When an O atom (bonded to 1 In, 1 Ga and 1 Zn at 1.83 to 2.12 Å) in underdense amorphous InGaZnO4 of density 5.24 g/cm³ (quenched structure 5, no defects) is calculated with DFT-r2SCAN (remark: such values missed their lab check; a learned potential made the glass), the ¹⁷O C_Q is 5.68 MHz and the asymmetry ηQ of the quadrupole coupling tensor is 0.59.